Calculated properties

Task: estimate the r²SCAN result for Mg$_3$ZnO$_4$ (space group C2/m) (+1.6% (010) biaxial strain, out-of-plane dimension fixed).
Answer: calculated E$_g$^dir 4.223 eV

Task: estimate the r²SCAN+SOC result for ZrWGeSi$_3$ (space group P4mm).
Answer: heat of formation -0.22 eV/atom

Task: estimate the HISS result for SrMgF$_4$ (space group I4$_1$/a).
Answer: electron effective mass m* 0.54 m_e

Task: estimate the HISS result for Cd$_8$S$_2$Te$_3$Se$_3$ (space group P1).
Answer: calculated bandgap 2.00 eV

Q: What does SCAN give for Rb$_2$K$_2$BeAs$_2$ (space group R$\bar{3}$m) (remark: doubtful)?
A: The directional harmonic mean hole mass ⟨1/m$_h$*⟩⁻¹ is 1.886 m_e.

Q: What does PET-OMat-S (machine-learned potential) give for HgSc₂SeTe₃ (space group P1)?
A: The mean atomic volume is 36.2 Å³/atom.

Task: estimate the r²SCAN result for SbInSe$_3$ (space group R3c) (remark: doubtful).
Answer: static dielectric constant 30.2

Q: What does r²SCAN give for MoWSi$_4$ (space group Cmmm) (constrained to the MoWGe$_4$ lattice)?
A: The calculated bandgap is 0.00 eV.

Task: estimate the HSE06 result for IrSiSe (space group P2$_1$/c).
Answer: calculated E$_g$^dir 1.845 eV

Task: estimate the MACE-MPA-0 (machine-learned potential) result for WNi$_3$Mg$_2$ (space group P4/mmm).
Answer: mean atomic volume 13.9 Å³/atom

Task: estimate the HSE06 result for Ca$_2$AlO$_4$ (space group I4/mmm).
Answer: N(E) within ~0.2 eV of E$_F$ 0.669 states/eV per atom

Q: What does r²SCAN give for Ni$_5$PtRh$_2$ (space group I4/mmm)?
A: The net spin moment is 0.84 μB/atom.

Q: What does LDA give for Nb3VSe10 (space group Pm) (remark: doubtful: it includes the strain energy of another functional's geometry)?
A: The heat of formation is -0.39 eV/atom.

Q: What does LDA give for Be$_2$TeO (space group Cmmm)?
A: The photon energy at which the absorption coefficient reaches 10 μm⁻¹ is 3.239 eV, the reflectivity at 589 nm is 21.98 %, the 589 nm refractive index is 2.764, the imaginary part of the refractive index at 589 nm is 0.049, the 193 nm refractive index is 2.335 and the imaginary part of the refractive index at 193 nm is 1.984.

Task: estimate the r²SCAN+D3(BJ) result for KTe (space group Pbam) (remark: doubtful).
Answer: static dielectric constant 12.0

Task: estimate the PET-OMAD-S (machine-learned potential) result for YNbN$_2$ (space group P6$_3$/mmc) (+1.5% equibiaxial strain in (0001)).
Answer: strain energy E$_s$ 8.120 meV per atom and mean in-plane stress (negative in compression) 7.097 GPa